DFT-r2SCAN predicts that GaRh2BaGe (I4mm, No. 107) has an absorption of a small sphere in water (400 to 700 nm) of 18 μm²/μm³ and an absorption of a small sphere in water (700 to 1350 nm) of 6.9 μm²/μm³.

DFT-r2SCAN gives In2Rh3Sc (Cmmm, No. 65) an energy of formation of -0.78 eV/atom.

DFT-r2SCAN predicts that Mn3Nb2Hf (P4/mmm, No. 123) has a nearest neighbours (Nb–Mn) of 2.62 Å and a nearest neighbours (Hf–Mn) of 2.72 Å.

DFT-r2SCAN gives Cu4Ca2GeSb3 (P-4m2, No. 115) a nearest neighbours (Cu–Sb) of 2.53 Å, a nearest neighbours (Cu–Ge) of 2.60 Å and a nearest neighbours (Ca–Sb) of 3.28 Å.